Calculated properties

- Y4Se5S in P-1: HSE06 (remark: doubtful: it includes the strain energy of another functional's geometry) Y₂Se₃–Y₂S₃ mixing energy (C2/c endmembers as reference) 10.68 meV per atom